First-principles data

Crystal & System & Theory & Remark & Thermochemical reaction threshold ΔE(0 K) [eV] \\
\hline
electron-impact fragmentation of AsHF₂ gas into the cation AsHF⁺ and the atomic anion F⁻ & - & CCSD(T)//ωB97X-D3(BJ) & not checked against measurements & 10.51 \\
the gas-phase dissociative ionization e⁻ + WCl(NH2) → WCl⁺ + NH2 + 2 e⁻ & - & r2SCAN-D4//ωB97X-D3(BJ) & not checked against measurements; a ground state's spin is unsure & 12.06 \\
gas-phase electron-impact reaction e + CHF₂OCH₃ → CHF₂O⁺ + CH₃ + 2e with rearrangement of the cation & parent molecule: difluoromethyl methyl ether & B2GP-PLYP-D3(BJ)//ωB97X-D3(BJ) & this method's mean absolute error is over its lab check's limit & 11.19 \\
the gas-phase dissociative ionization e⁻ + SF4Cl → SF3Cl⁺ (as loosely held pieces) + F + 2 e⁻ & - & CCSD(T)//ωB97X-D3(BJ) & not checked against measurements & 12.13 \\
gas-phase dissociative electron attachment e⁻ + MoCp2Br2 → MoCpBr2⁻ + Cp & - & B2GP-PLYP-D3(BJ)//ωB97X-D3(BJ) & not checked against measurements & 1.39 \\
the gas-phase ion-pair formation e⁻ + MoClI → MoI⁺ + Cl⁻ + e⁻ & - & PBE0-D3(BJ)//ωB97X-D3(BJ) & not checked against measurements & 8.12 \\
gas-phase dissociative ionization e⁻ + AlMe2(PH3) → AlMe2⁺ + PH3 + 2 e⁻ & - & ωB97M-V//ωB97X-D3(BJ) & not checked against measurements & 6.32 \\
dissociative ionization of gas-phase IrHCl₃ by electron impact to give IrHCl₂⁺ + Cl + 2e⁻ & - & PBE0-D3(BJ)//ωB97X-D3(BJ) & not checked against measurements & 12.00 \\
electron attachment to an isolated SnCl₃(O₂CH) molecule with dissociation into neutral SnCl₃ and the O₂CH⁻ anion & - & ωB97M-V//ωB97X-D3(BJ) & not checked against measurements & 0.16 \\
the gas-phase dissociative electron attachment e⁻ + CHBr2 → CHBr⁻ + Br & - & CCSD(T)//ωB97X-D3(BJ) & not checked against measurements & 1.47 \\
dissociative electron capture by gaseous Sb(CF₃)₂ to form the Sb(CF₃)⁻ anion and neutral CF₃ & - & ωB97M-V//ωB97X-D3(BJ) & not checked against measurements & 0.37 \\
gas-phase dissociative electron attachment e⁻ + AlH3(SMe2) → AlH2(SMe2) + H⁻ & - & r2SCAN-D4//ωB97X-D3(BJ) & not checked against measurements & 2.79 \\